DFT results

Within r2SCAN, a Ga atom (neighbours O at 1.87, 1.89, 1.91, 1.95 and 1.96 Å; nearest metal Ga at 2.89 Å; 2.53 Å from the defect) at interstitial H (charge 0; as unbonded H; nearest metals Ga at 2.4 Å, Ga at 2.4 Å, Ga at 2.5 Å, Ga at 2.7 Å and Ga at 3.0 Å) in glassy Ga2O3 (remark: a learned potential made the glass; this method's Ga and In couplings were 30 to 70% too small in two measured radicals; the isotropic part lacks core polarization; this form is never the stable one in HSE06) is found to have an isotropic ⁶⁹Ga hyperfine coupling of -35.3 MHz, a principal ⁶⁹Ga hyperfine value (smallest in size) of -34.7 MHz, a principal ⁶⁹Ga hyperfine value (middle in size) of -35.1 MHz and a principal ⁶⁹Ga hyperfine value (largest in size) of -36.2 MHz.
Within HSE06 on r²SCAN geometries, a Ga atom (neighbours O at 1.86, 1.93 and 1.94 Å; nearest metal Zn at 2.84 Å; 1.7 Å from the defect) with the most spin in its sphere at an O vacancy (charge +1; the missing O was bonded to 1 Ga and 3 Zn; nearest metals Ga at 1.7 Å, Zn at 2.1 Å, Zn at 2.4 Å, Zn at 2.7 Å and Zn at 3.3 Å) in amorphous In-Ga-Zn oxide (In:Ga:Zn = 1:3:6) (remark: not checked against measurements; a learned potential made the glass; this method's Ga and In couplings were 30 to 70% too small in two measured radicals; the isotropic part lacks core polarization; this form is never the stable one in HSE06) is found to have an isotropic ⁶⁹Ga hyperfine coupling of 2899 MHz, a principal ⁶⁹Ga hyperfine value (smallest in size) of 2837 MHz, a principal ⁶⁹Ga hyperfine value (middle in size) of 2841 MHz and a principal ⁶⁹Ga hyperfine value (largest in size) of 3019 MHz.
Within r2SCAN, a Ga atom (neighbours O at 1.84, 1.84 and 1.88 Å; nearest metal Zn at 2.93 Å; 1.91 Å from the defect) with the most spin in its sphere at an O vacancy (charge +1; the missing O was bonded to 1 In, 1 Ga and 2 Zn; nearest metals Ga at 1.9 Å, Zn at 2.3 Å, In at 2.4 Å, Zn at 2.4 Å and In at 3.6 Å) in amorphous InGaZnO4 (remark: not checked against measurements; a learned potential made the glass; it may ionize in a larger cell; this method's Ga and In couplings were 30 to 70% too small in two measured radicals; the isotropic part lacks core polarization; this form is never the stable one in HSE06) is found to have an isotropic ⁶⁹Ga hyperfine coupling of 2377 MHz, a principal ⁶⁹Ga hyperfine value (smallest in size) of 2308 MHz, a principal ⁶⁹Ga hyperfine value (middle in size) of 2308 MHz and a principal ⁶⁹Ga hyperfine value (largest in size) of 2515 MHz.
Within r2SCAN, a Ga atom (neighbours O at 1.84, 1.90, 1.91 and 2.18 Å; nearest metal Ga at 2.69 Å; 1.83 Å from the defect) with the most spin in its sphere at an O vacancy (charge +1; the missing O was bonded to 3 Ga; nearest metals Ga at 1.2 Å, Ga at 1.8 Å, Ga at 3.3 Å, Ga at 3.6 Å and Ga at 3.6 Å) in amorphous In-Ga mixed oxide with a molar In-to-Ga ratio of 1:5 (remark: not checked against measurements; a learned potential made the glass; this method's Ga and In couplings were 30 to 70% too small in two measured radicals; the isotropic part lacks core polarization; this form is never the stable one in HSE06) is found to have an isotropic ⁶⁹Ga hyperfine coupling of 1633 MHz, a principal ⁶⁹Ga hyperfine value (smallest in size) of 1586 MHz, a principal ⁶⁹Ga hyperfine value (middle in size) of 1590 MHz and a principal ⁶⁹Ga hyperfine value (largest in size) of 1722 MHz.
Within LAK on r²SCAN geometries, a Ga atom (neighbours O at 1.84, 1.85, 1.87 and 1.87 Å; nearest metal Zn at 2.80 Å; 5.1 Å from the defect) at an O vacancy (charge +1; the missing O was bonded to 3 Ga; nearest metals Ga at 2.0 Å, Ga at 2.4 Å, Ga at 2.5 Å, Ga at 3.1 Å and Zn at 3.5 Å) in amorphous Ga-Zn mixed oxide with a molar Ga-to-Zn ratio of 5:1 (remark: not checked against measurements; a learned potential made the glass; the isotropic part lacks core polarization; this form is never the stable one in HSE06) is found to have an isotropic ⁶⁹Ga hyperfine coupling of 99.0 MHz, a principal ⁶⁹Ga hyperfine value (smallest in size) of 96.0 MHz, a principal ⁶⁹Ga hyperfine value (middle in size) of 96.0 MHz and a principal ⁶⁹Ga hyperfine value (largest in size) of 106 MHz.
Within HSE06 on r²SCAN geometries, a Ga atom (neighbours O at 1.79, 1.82 and 1.84 Å; nearest metal Ga at 2.67 Å; 1.87 Å from the defect) at an O vacancy (charge +1; the missing O was bonded to 2 Ga and 1 Zn; nearest metals Ga at 1.9 Å, Ga at 1.9 Å, Zn at 2.8 Å, Ga at 3.2 Å and Ga at 3.3 Å) in amorphous In-Ga-Zn oxide (In:Ga:Zn = 1:3:2) (remark: not checked against measurements; a learned potential made the glass; this method's Ga and In couplings were 30 to 70% too small in two measured radicals; the isotropic part lacks core polarization; this form is never the stable one in HSE06) is found to have an isotropic ⁶⁹Ga hyperfine coupling of 629 MHz, a principal ⁶⁹Ga hyperfine value (smallest in size) of 568 MHz, a principal ⁶⁹Ga hyperfine value (middle in size) of 572 MHz and a principal ⁶⁹Ga hyperfine value (largest in size) of 747 MHz.
Within LAK on r²SCAN geometries, a Ga atom (neighbours O at 1.82, 1.83, 1.84 and 1.88 Å; nearest metal Zn at 2.99 Å; 4.72 Å from the defect) at an O vacancy (charge +1; the missing O was bonded to 3 Ga; nearest metals Ga at 1.8 Å, Ga at 2.0 Å, Ga at 2.1 Å, Zn at 3.3 Å and Zn at 3.6 Å) in amorphous Ga-Zn mixed oxide with a molar Ga-to-Zn ratio of 1:1 (remark: not checked against measurements; a learned potential made the glass; the isotropic part lacks core polarization; this form is never the stable one in HSE06) is found to have an isotropic ⁶⁹Ga hyperfine coupling of 64.8 MHz, a principal ⁶⁹Ga hyperfine value (smallest in size) of 62.0 MHz, a principal ⁶⁹Ga hyperfine value (middle in size) of 62.2 MHz and a principal ⁶⁹Ga hyperfine value (largest in size) of 70.2 MHz.
A Ga atom (neighbours O at 1.82, 1.84, 1.88 and 1.89 Å; nearest metal Zn at 3.06 Å; 4.66 Å from the defect) at an O vacancy (charge +1; the missing O was bonded to 2 Ga and 2 Zn; nearest metals Ga at 1.8 Å, Ga at 2.0 Å, Zn at 2.5 Å, Zn at 2.5 Å and Zn at 2.8 Å) in amorphous Ga-Zn oxide (Ga:Zn = 2:1) was studied in r2SCAN (remark: not checked against measurements; a learned potential made the glass; this method's Ga and In couplings were 30 to 70% too small in two measured radicals; the isotropic part lacks core polarization; this form is never the stable one in HSE06), where its isotropic ⁶⁹Ga hyperfine coupling equals 30.9 MHz, its principal ⁶⁹Ga hyperfine value (smallest in size) equals 30.1 MHz, its principal ⁶⁹Ga hyperfine value (middle in size) equals 30.1 MHz and its principal ⁶⁹Ga hyperfine value (largest in size) equals 32.6 MHz.